DFT results

* CoNiGe, (10-10) film, about 11 Å thick (on the ordered crystal's own axes), with Ru for the outermost Co: HSE06 computed energy gap 0.0 eV
* strontium trisulfide(100) slab [Aea2], 13.5 Å thick layer: rSCAN (remark: doubtful: it includes the strain energy of another functional's geometry) surface energy σ 0.3 J/m2
* Tl3Sr5 [Fmmm], substitutional gallium impurity at the thallium site (10-fold site), sublattice concentration 1/12: r2SCAN density of states within about 0.4 eV of the Fermi energy 1.024 states/eV per atom
* RhMoZr6(100) slab [I4/mmm], 11.6 Å thick layer: r²SCAN+D3(BJ)-ATM surface energy σ 1.9 J/m2
* In2NiY6 [P-62m]: PBEsol density of states within about 0.4 eV of the Fermi energy 1.310 states/eV per atom
* Zn3Cu2Sc3 [P-62m], substitutional mercury impurity at the zinc site, sublattice concentration 1/9: r2SCAN ΔE_sub -0.2 eV
* Zr2MgN [R3m]: r²SCAN+rVV10 density of states within about 0.4 eV of the Fermi energy 0.572 states/eV per atom
* B4P2AsSb [R3m], neutral phosphorus vacancy (site 2 of 2), 72-atom cell, chemical potentials of the pure elements: r2SCAN defect formation enthalpy ΔHf 5.7 eV
* AlGa2InSb4 [I-42m]: DD-RSH-CAM computed largest gap near EF 0.773 eV, computed HOMO-LUMO gap 0.773 eV
* BiAu5S4(100) slab [P-1], 12.1 Å thick layer: r²SCAN+SOC E_vac − E_VBM 5.3 eV
* CuBaSeF [P4/nmm]: DD-RSH-CAM computed largest gap near EF 3.437 eV, computed HOMO-LUMO gap 3.437 eV; vs experiment: band gap = 3.0 eV (298 K, bulk sample, undoped)
* BiMoTi4(010) slab [C2/m], 3.4 Å thick layer: r2SCAN surface energy σ 1.9 J/m2